First-principles data

crystal; space group; case; method; remark; resonant phonon-scattering frequency [THz]
3C-SiC; -; Ca-on-Si substitution, charge +1, 3 unpaired electrons; HSE06 (partly with r²SCAN force constants) + T-matrix; "not checked against measurements; the defect's scattering is probably a little low; a weak resonance can come from the cell's size; leaves out scattering by the defect's spin or reorientation; from a small supercell, whose images affect the defect strongly"; 2.3
cubic BN; F-43m; interstitial O, charge +1, 1 unpaired electron; r²SCAN + T-matrix; "not checked against measurements; the defect's scattering is probably a little low; a weak resonance can come from the cell's size; leaves out scattering by the defect's spin or reorientation"; 10
cubic C; Fd-3m; Ca on a lattice site, charge -2; r²SCAN + T-matrix; not checked against measurements; 4.2
wurtzite AlN; P63mc; Sb on Al's site, charge +2; PBEsol (partly with r²SCAN force constants) + T-matrix; "not checked against measurements; the defect's scattering is probably a little low; a weak resonance can come from the cell's size"; 4.0